Within r2SCAN+rVV10, antipolar orthorhombic (Pbca) Hf$_{0.5}$Zr$_{0.5}$O$_2$ doped with 6.25 cat.% Gd, charge-compensated by oxygen vacancies on 1.56% of the O sites (clamped to the polar phase's (001) plane at +3% biaxial strain, in its own lowest orientation, one quasi-random Hf15Zr15Gd2O63 cell) (remark: not checked against measurements) is found to have a pseudocubic lattice parameter, shortest axis of 4.912 angstrom, an intermediate edge length of the pseudocubic cell of 5.210 angstrom and a largest of the three pseudocubic cell lengths of 5.427 angstrom. an adlayer of CH on Al/Co-terminated CoAl(110) (0.91 nm² cell) was studied in RPBE//rev-vdW-DF2 (remark: not checked against measurements; the program warned about an electronic state), where its average formation energy per adsorbate with respect to CH$_4$ and H$_2$ gases, 6.6 adsorbates/nm² equals 1.41 eV, its average formation energy per adsorbate with respect to CH$_4$ and H$_2$ gases, 8.8 adsorbates/nm² equals 1.60 eV and its average formation energy per adsorbate with respect to CH$_4$ and H$_2$ gases, 11.0 adsorbates/nm² equals 1.98 eV. A platinum atom occupying a silicon lattice site in quartz (silicon(IV) oxide) (No. 154) was studied in hybrid DFT (HSE06) (remark: spin-orbit coupling matters here, and is left out; less sure for a partly filled d or f shell; the host's gap may be too narrow), where its trap level E$_t$ − E$_v$ (+/0) equals 1.43 eV, its trap depth E$_c$ − E$_t$ (+/0) equals 6.39 eV, its trap level E$_t$ − E$_v$ (0/-) equals 3.47 eV, its trap depth E$_c$ − E$_t$ (0/-) equals 4.35 eV, its trap level E$_t$ − E$_v$ (-/2-) equals 5.38 eV and its trap depth E$_c$ − E$_t$ (-/2-) equals 2.44 eV. Within DFT (r2SCAN), H interstitial at the Lomer dislocation in elemental silicon (Si) (No. 227) (Burgers vector 1/2⟨110⟩, line along ⟨110⟩, glide plane (001), core structure: 5/7 ring, one defect per 15.4 Å of line) (remark: this method missed its lab check; the crystal between the cell's cores is strongly sheared) is found to have a binding energy to the dislocation (positive = attractive) for a mid-gap Fermi level, charge state 0 at the core and +1 in the bulk of 0.83 eV, a segregation energy to the dislocation for charge state +1, sign chosen so that positive means attraction of 0.64 eV and a segregation energy to the dislocation for charge state 0, sign chosen so that positive means attraction of 1.06 eV. Within PBEsol with spin–orbit coupling + Landauer transport, phosphorus at the Σ3 (111) coherent twin boundary with a [1$\bar{1}$0] tilt axis in fcc iridium (substituting for Ir, 1.3 solute atoms per nm²) (remark: the same calculation in r2SCAN missed its lab check on pure metals' clean boundaries; may not be converged) is found to have a Δγ$_{GB}$ (specific resistance change from the clean GB) of 0.117 fΩ m², an areal resistance of 0.255 fΩ m², a mean electron reflectance of 31.6 % and an area-normalised Landauer conductance, G/A of 1.241 ×10¹⁵ S/m². Pt(CH3C(O)CHC(CH2)O)(acac) adsorbed on Si-terminated PtSi(011) (axes b < a < c) (acac: acetylacetonate) was studied in rev-vdW-DF2, where its d$_{max}$(C-O) within the adsorbate equals 1.35 angstrom. Within DFT (r2SCAN), a Ga atom (bonded to 4 O; 3.93 Å from the defect) at an O vacancy holding one H (charge -1; as H on metal; the missing O was bonded to 2 Ga and 2 Zn; nearest metals Zn at 2.0 Å, Ga at 2.0 Å, Zn at 2.0 Å, Ga at 2.4 Å and Zn at 3.3 Å) in amorphous InGaZnO4 (remark: such values missed their lab check; a learned potential made the glass; metals trap two of the electrons, and in HSE06 such forms are almost never as stable as charge +1; the sign means little, as η is near 1) is found to have a ⁷¹Ga quadrupolar coupling constant C_Q of 13.7 MHz and a quadrupolar asymmetry parameter η$_Q$ of 0.90. Within HSE06 (partly with r2SCAN force constants) + T-matrix and Boltzmann transport, an arsenic atom occupying an indium lattice site in ZB indium monophosphide (charge +2, no free-carrier scattering) (remark: the same calculation in r2SCAN missed its lab check on dopants that give free carriers; the defect's scattering is probably a little low) is found to have a k$_L$ (300 K, defect conc. 1e17 cm⁻³) of 71.6 W/(m·K), a κ$_L$ at 300 K with 1 × 10¹⁸ defects/cm³ of 70.4 W/(m·K), a 300 K lattice thermal conductivity at a defect density of 1E19 cm-3 of 61.6 W/(m·K), a phononic thermal conductivity at 300 K with 1 × 10²⁰ defects per cubic centimeter of 35.9 W/(m·K) and a lattice thermal conductivity (LTC) with 1 × 10^21 defects/cm^3 at T = 300 K of 16.4 W/(m·K). Within DFT (PBEsol), the rutile phase of TiO$_2$ ((110) film strained 25% of the way to the lattice of RhO2, space group Ima2, the ideal rutile cell's axes a ≤ b) (remark: not checked against measurements; its symmetry isn't settled; undoped rutile TiO2 comes out much too soft) is found to have a mean polar displacement Δ_Ti along a of 0.000 angstrom, a mean polar off-centring of titanium along the b axis of 0.000 angstrom, an average polar displacement of Ti along c of 0.000 angstrom and an ionic polarization calculated from formal charges of 0.1 μC/cm2. A C atom (in C2H5; bonded to 2 H and C, and to 2 Mo of the surface) of reacted ZnEt2 (split into C2H5Zn (on Mo) and C2H5 (on Mo)) on Mo(110) surface with a 1/2 ML (2×1) oxygen overlayer in threefold sites (coverage 0.89 per nm²) was studied in PBEsol ΔSCF on r2SCAN+rVV10 geometries (remark: its lab check passed, but had no case like this; other products may be lower), where its C 1s core-level binding energy relative to E$_F$ (calibrated against one experimental peak) equals 283.65 eV. A C atom (bonded to 3 H and N; one of 8 alike) of intact adsorbed Hf(NMe2)4 on hydroxylated ($\bar{1}$11) face of monoclinic-phase HfO$_2$ bearing 2.3 terminal and 2.3 bridging OH groups per square nanometer (coverage 0.76 per nm²) was studied in r2SCAN ΔSCF on r2SCAN+rVV10 geometries (remark: its lab check passed, but had no case like this; at best metastable, as a reacted form is lower), where its C 1s XPS binding energy referred to the vacuum level of the surface before adsorption and calibrated to a single measured peak equals 290.22 eV. AlHMe2 adsorbed on Ru(0001), with a quarter layer of O in hcp hollows (2×2) (coverage 0.99 per nm², reacted: split into AlCH4 (on O and Ru) and CH3 (on Ru), 1 Al-C bond opened) was studied in r2SCAN+rVV10 (remark: not checked against measurements; counts from the monomer, though the vapour can be largely dimers; other products may be lower), where its adsorption energy with surface reaction, referenced to the gas-phase molecule (exothermic negative) equals -3.25 eV. Within rev-vdW-DF2, cleavage of hydrogen from surface-bound CH$_3$CCH, with CH$_3$CC and H both staying adsorbed, on TaSi$_2$(10$\bar{1}$2) terminated by silicon (remark: the surface itself rearranges) is found to have a carbon-hydrogen distance in the activated complex (bond being broken) of 1.63 angstrom, a magnitude of the imaginary frequency at the transition state in the rigid-slab approximation of 969 1/cm, a net QTAIM charge on the adsorbate in the transition state of -1.43 e and a ZPE(TS) − ZPE(reactant state) of -0.17 eV. Within DFT (r2SCAN), Al on Ni's site next to a vacancy of Ni in MnP-type NiSi (Pnma) (in the lowest form on its migration path) (remark: a rival form or path lies close; not checked against measurements) is found to have a lowest principal value of the force dipole tensor (positive when it dilates the crystal) of 0.5 eV, an intermediate principal elastic dipole component (sign convention: positive = expansive) of 2.8 eV and a maximum eigenvalue of the elastic dipole tensor P$_{ij}$ (positive = expansive) of 5.4 eV. Ge–O bond cleavage in Ge(OH)$_3$-OSi(OH)$_3$ (a cluster model of SiGe oxide) by HF in aqueous solution (3 further explicit waters, etchant at 1 mol/L, associative path) was studied in ωB97M-V/C-PCM//B3LYP-D4 (remark: this method missed its lab check; the change with temperature is unreliable), where its log₁₀(k$_{TST}$/s⁻¹) per bond (80 °C, [etchant] = 1 M) equals 6.5. Within DFT (r2SCAN), the coincidence interface of Al3Sc(111) with Ti-terminated TiN(111) (matched at 1:4 surface cells, rotated by 0°, TiN strained by -3.4% and -3.4%) (remark: not checked against measurements; an idealized interface; the partner is strained, as a thick film wouldn't be) is found to have a W$_{sep}$ for cleavage within the Al$_3$Sc, interfacial Al$_3$Sc layer left on the interface of 2.72 J m-2. Within RPBE on r2SCAN geometries, a copper atom occupying a carbon lattice site in tungsten hemicarbide (W$_2$C) (No. 162) (the lowest of the inequivalent sites) (remark: not checked against measurements) is found to have a solution energy of Cu relative to bulk Cu and diamond of 3.65 eV. Within r2SCAN+rVV10, one Mo atom on free-standing monolayer 1H-MoS2 with Nb in place of one Mo (remark: not checked against measurements; a trap on the path costs more to leave; assumes that the spin changes freely) is found to have a through-sheet diffusion barrier from where the atom lands of 3.05 eV. the gas-phase reaction GaH2(tBu) → GaH3 + Me2C=CH2 was studied in r2SCAN-D4//PBE0-D3(BJ) (remark: the same calculation in ωB97M-V missed its lab check), where its H$_{TS}$ − H$_{reactants}$ at 298 K, single step equals 115.4 kJ mol⁻¹. the reaction RhHCl2* + H* → RhCl2* + H2* on Al/Rh-terminated RhAl(110) was studied in optB88-vdW//rev-vdW-DF2 (remark: the same calculation in rev-vdW-DF2 missed its lab check), where its E$_a$ relative to separately adsorbed reactants equals 0.77 eV. niobium tin carbide MAX phase (No. 194) (r2SCAN structure) was studied in DFT (PBEsol), where its average Fermi velocity equals 6.84 ×10⁵ m/s. the aqueous Si(NH$_2$)$_3$-NHSi(CH$_3$)$_3$ + HF reaction (Si–N cleavage, SiCN cluster model) (3 further explicit waters, etchant at 1 mol/L, associative path) was studied in PBE0-D3(BJ)/SMD//B3LYP-D4 (remark: this method missed its lab check; the change with temperature is unreliable; probably overstates the barrier, as another protonated group would leave first; ωB97M-V's Si-N barriers are far below those from measured etch rates), where its log₁₀(k$_{TST}$/s⁻¹) per bond (80 °C, [etchant] = 1 M) equals 5.7. Within RPBE//rev-vdW-DF2, cleavage of fluorine from surface-bound Al(C$_2$H$_5$)$_2$F, with Al(C$_2$H$_5$)$_2$ and F both staying adsorbed, on Al$_3$Ti(110) terminated by aluminum (remark: this method puts whole depositions too far uphill) is found to have a surface reaction energy ΔE, each adsorbate in its own cell of 0.19 eV. The reaction C6H6N* + H2O → aniline + OH* at a full inhibitor layer of aniline (bound by aniline → C6H6N* + ½ H2; 4.5 per nm²) on TiN (100), bare (1.78 nm² cell) was studied in r2SCAN+rVV10, where its d$_{TS}$(H–N) of the bond formed in the reaction equals 1.33 angstrom, its O–H separation at the saddle point for the bond that breaks equals 1.19 angstrom, its N–Ti separation at the saddle point for the bond that breaks equals 2.13 angstrom, its lower bound on ν$_{imag}$ of the transition state equals 902 1/cm and its ZPE contribution to the energy of the transition state measured from the separated reactants equals 0.01 eV.